Computed values

At the DFT (LDA) level, Mn3NRh (Pm-3m) (at a pressure of 12 GPa) shows a frequency of the lowest Γ-point optical mode (negative values denote imaginary frequencies) of -123.7 cm⁻¹.
At the DFT-PBEsol level, Ca2O6SnTi (P4/mmm) shows a frequency of the lowest Γ-point optical mode (negative values denote imaginary frequencies) of -156.8 cm⁻¹.
At the PET-MAD-S 1.6 (machine-learned potential) level, GeSiTaZr (Pmm2) shows a frequency of the lowest Γ-point optical mode (negative values denote imaginary frequencies) of 37.49 cm⁻¹.
At the PBE+D3(BJ) level, 1T-hafnium(IV) sulfide shows a frequency of the lowest Γ-point optical mode (negative values denote imaginary frequencies) of 151.1 cm⁻¹.